Calculated properties

ordered HfS₁.₅Se₀.₅ (space group #156), neutral S-on-Se antisite, supercell of 24 atoms / HSE06@PBE / calculated widest DOS gap near the Fermi level EF: 1.522 eV / calculated electronic gap between occupied and empty levels: 1.522 eV
chalcopyrite LiInTe2 (space group I-42d) / CHGNet 0.3.0 (machine-learned potential) / volume: 33.8 Å3/atom
ordered Si₀.₅Ge₀.₃₇₅Sn₀.₁₂₅ (space group #25), neutral vacant Ge site (next to 2 Ge and 2 Sn), supercell size: 32 atoms, reference: pure elements / LAK (remark: doubtful: it includes the strain energy of another functional's geometry) / defect formation energy: 1.74 eV
spinel cadmium gallate / MACE-MPA-0 (machine-learned potential) / formation energy: -1.79 eV atom⁻¹; vs experiment: formation enthalpy = -1355 kJ/mol, or -2.0064 eV/atom (298 K)
ordered GeTe₀.₅Se₀.₅, sheet / DFT (PBEsol) / E_mix (reference: GeSe and GeTe sheets of the same type): 11.63 meV per atom
Cs₂H₂SeSO₈ (space group #7) / mBJ / calculated VBM–CBM gap: 6.29 eV
Ba₂Ag₂PBi (space group #187) / DFT (PBEsol) (remark: doubtful) / c lattice constant: 8.955 Å
bcc tungsten, substitutional vanadium impurity, 1 out of 32 / revPBE (remark: doubtful: it includes the strain energy of another functional's geometry) / substitutional energy: -0.45 eV
ordered Sn₀.₇₅Ge₀.₂₅S₁.₅Se₀.₅ (space group #12) / PET-OMAD-S (machine-learned potential) / G_Hill: 26.74 GPa / Young's modulus E in the Hill approximation: 65.79 GPa / frequency of the highest optical mode at Γ in the computed cell: 317.1 cm^-1 / alloy formation enthalpy from the R3̄m parent compounds Sn₂S₃Se and Ge₂S₃Se: 10.24 meV per atom / Poisson's ratio (Voigt–Reuss–Hill average): 0.230 / longitudinal wave speed cL in a polycrystal: 4.008 km/s
ordered Si₀.₇₅Ge₀.₂₅O₂ (space group #1), neutral Ge-on-Si antisite (site 2 of 3), supercell size: 24 atoms, reference: pure elements / r2SCAN meta-GGA (remark: doubtful) / defect formation energy: 3.87 eV
ordered Sn₀.₂₅Ge₀.₇₅ (space group #160), Ge-site P (next to 1 Ge and 3 Sn), 1 out of 21 / DFT (PBE) (remark: doubtful) / average DOS within approximately ±0.4 eV of the Fermi level: 0.136 states/eV per atom
ordered Mg₀.₂₅Cd₀.₂₅Zn₀.₅O (space group #156), (112̄0) surface, film thickness 5.0 Å / DFT (PBE) / E_surf: 0.89 J m-2
MoPAs (space group Cmc21), (110) surface, 12.4 Å film / DFT (PBE) / average DOS within approximately ±0.2 eV of the Fermi level: 0.511 states/eV per atom
Na2CdSnSe4 (space group C2/m) / DFT (PBEsol) / volume: 23.8 Å3/atom
Ti₂MnCo (space group #123), (110) surface, film thickness 8.3 Å / DFT (PBE) (remark: doubtful) / calculated VBM–CBM gap: 0.00 eV
ordered In₀.₈Al₀.₂As (space group #160), (112̄0) surface, film thickness 8.6 Å / DFT (PBE) / E_surf: 0.44 J m-2